* gaseous Co(MeCp)(chd)⁺, cation of: (1,3-cyclohexadiene)(methylcyclopentadienyl)cobalt: ωB97M-V//ωB97X-D3(BJ) ground-state spin multiplicity 2
* gaseous Mo(OOH)I3: ωB97M-V//ωB97X-D3(BJ) ground-state spin multiplicity 3